Calculated properties

formula, symmetry, method, remark, highest optical phonon frequency at Γ [cm^-1]
Ag₂H₆N₂IBr, #6, r2SCAN+D4, without LO-TO splitting, 3510